Simulation summary

ordered Cd0.4Zn0.6S0.6Se0.4 [R3m]; MACE-MPA-0+D3(BJ) (machine-learned potential); second-order elastic constant C44: 8.53 GPa
AuCoMn2Ge2 [P-6m2]; MACE-MPA-0 (machine-learned potential) (remark: not the ground state); second-order elastic constant C44: 23.54 GPa; ν (Hill average): 0.382; longitudinal sound speed in the polycrystalline material: 4.090 km/s; polycrystalline shear wave velocity: 1.789 km/s; Debye temperature from elastic constants: 244.7 K
Y2SSe2 [P-6m2]; PET-OMat-S (machine-learned potential); second-order elastic constant C44: 9.86 GPa
NbAs [I4_1md]; PET-OMAD-S (machine-learned potential); second-order elastic constant C44: 76.71 GPa
Se [P3121]; PET-MAD-S 1.6+D3(BJ) (machine-learned potential) (remark: doubtful: it relaxed to a cell whose proportions differ from the given one's by over 8%); second-order elastic constant C44: 15.13 GPa; vs measured: C44 14.9 GPa (hexagonal, single crystal, 300 K)
Na [Im-3m]; DFT (PBEsol); second-order elastic constant C44: 6.48 GPa; ν (Hill average): 0.338; vs measured: C44 4.19 GPa (single crystal, 299 K, adiabatic), Poisson's ratio 0.34 (bcc, 298 K, annealed)
InAl2P3 [P3m1]; PET-OMAD-S (machine-learned potential); second-order elastic constant C44: 31.30 GPa; ν (Hill average): 0.294; hardness (Vickers, empirical estimate): 5.478 GPa; longitudinal sound speed in the polycrystalline material: 6.148 km/s; polycrystalline shear wave velocity: 3.321 km/s; Debye temperature from elastic constants: 393.7 K
MoSnNa2O6 [R-3]; PET-OMat-S+D3(BJ) (machine-learned potential); second-order elastic constant C44: 37.64 GPa